First-principles data

- Ba<sub>2</sub>LaTaO<sub>6</sub> (R-3, no. 148), Sr replacing Ta (SrTa), 1 out of 4: MACE-MPA-0+D3(BJ) (machine-learned potential) substitutional energy 8.54 eV
- monoclinic digallium triselenide, Hg replacing Ga (HgGa) (site 2 of 2), 1 out of 20: PBEsol (remark: doubtful) total magnetic moment per cell 0.240 μB, highest spin moment of any atom 0.055 μB
- SrZn<sub>2</sub>, slab model of the (10-11) surface, ~14 Å thick, outermost Sr replaced by Eu: PBEsol electronic density of states near the Fermi level (within about 0.2 eV) 0.966 states/eV per atom, spin polarization near the Fermi level 19.55 %, highest spin moment of any atom 6.876 μB
- La4Y6PdPt3 (P1): PBEsol average volume per atom 27.1 Å³ per atom